First-principles data

## CdCuMgSe$_{4}$Zn (space group No. 82)
HISS results
density of states within about 0.4 eV of the Fermi energy: 0.479 states/eV per atom
MgCuZn$_{2}$Se$_{4}$–MgCuCd$_{2}$Se$_{4}$ mixing energy (I$\bar{4}$2m endmembers as reference): 2.481 meV atom⁻¹

## TiTaC2 (space group P4mm)
DFT (PBEsol) results
density of states within about 0.4 eV of the Fermi energy: 0.288 states/eV per atom

## C$_{3}$SiTi$_{4}$ (space group No. 221)
LDA (VWN) results
density of states within about 0.4 eV of the Fermi energy: 0.215 states/eV per atom

## ScIr3B2 (space group P6/mmm)
HSE03 results
density of states within about 0.4 eV of the Fermi energy: 0.196 states/eV per atom